DFT results

monolayer MoS2 with one in 16 top-layer S atoms missing, etch step PF3(g) → F (on 2 Mo) + PF2 (near the surface, with no covalent bond to it) (PF3 breaking its P-F bond), 1.40 nm² cell / r2SCAN+rVV10 (remark: charges from the smooth valence density) / net Bader charge on the atoms originating from the gas at the transition state -0.38 e / Bader charge summed over all atoms from the incoming gas in the adsorbed-product configuration -0.69 e
bare α-Al2O3(0001) slab, etch step CF3I(g) → CF3 (on 1 O) + I (on 1 Al), with the surface's O-Al and O-Al formed (CF3I breaking its C-I bond), 1.37 nm² cell / r2SCAN+rVV10 (remark: charges from the smooth valence density) / Bader charge summed over all atoms from the incoming gas in the adsorbed-product configuration -0.26 e
clean (11-20) surface of AlN, reaction GaCl3(g) → GaCl2* + Cl* (dissociative adsorption; GaCl2 goes to the Al atom and Cl to the N atom) at two bonded surface atoms (bare Al and bare N), 1.07 nm² cell / r2SCAN+rVV10 (remark: charges from the smooth valence density) / net Bader charge on the gas-derived atoms at the transition state -1.07 e
bare (110)-oriented InAs substrate, etch step PF3(g) → F (on 1 In) + PF2 (on 1 As) (PF3 breaking its P-F bond), 1.57 nm² cell / r2SCAN+rVV10 (remark: the saddle may be that of another motion; charges from the smooth valence density) / net Bader charge on the atoms originating from the gas at the transition state -0.63 e
clean GaN(11-20), reaction PH3(g) → PH2* + H* (dissociative adsorption; PH2 goes to the Ga atom and H to the N atom) at two bonded surface atoms (bare Ga and bare N), 1.14 nm² cell / r2SCAN+rVV10 (remark: charges from the smooth valence density) / net Bader charge on the gas-derived atoms at the transition state 0.09 e / Σq_Bader over the gas-derived atoms, products adsorbed 0.13 e
bare MgO(100), etch step PF3(g) → F (on 2 Mg) + PF2 (on 2 Mg and 1 O), with the surface's Mg-O parted (PF3 breaking its P-F bond), 1.41 nm² cell / r2SCAN+rVV10 (remark: the product is barely a minimum; charges from the smooth valence density) / Bader charge summed over all atoms from the incoming gas in the adsorbed-product configuration -0.23 e
bare (110)-oriented In0.5Ga0.5As substrate, etch step Cl2(g) → Cl (on 1 As) + Cl (on 1 Ga) (Cl2 breaking its Cl-Cl bond), 1.46 nm² cell / r2SCAN+rVV10 (remark: the alloy is an ordered stand-in; charges from the smooth valence density) / net Bader charge on the atoms originating from the gas at the transition state -0.68 e / Bader charge summed over all atoms from the incoming gas in the adsorbed-product configuration -1.08 e
a-SiO2 with 4.1 F atoms/nm², etch step (*O)3SiF + CF2(g) → (*O)2SiF-CF2-*O (CF2 inserting into the Si-O back bond), at a site with one Si that starts bonded to F at 1.56, O at 1.61, O at 1.62 and O at 1.64 Å, whose 1.62 Å bond breaks, 1.45 nm² cell / r2SCAN+rVV10 (remark: one patch of a glass that a learned potential made; one site of one small amorphous model; the surface is metastable, as it has a lower form; charges from the smooth valence density) / net Bader charge on the atoms originating from the gas at the transition state -0.09 e / Bader charge summed over all atoms from the incoming gas in the adsorbed-product configuration -0.12 e
bare monoclinic HfO2(-111), reaction AlMe2Cl → AlMeCl* + Me* (dissociative adsorption), 1.31 nm² cell / r2SCAN+rVV10 (remark: other bonds change too; charges from the smooth valence density) / net Bader charge on the gas-derived atoms at the transition state 0.27 e / Σq_Bader over the gas-derived atoms, products adsorbed 0.30 e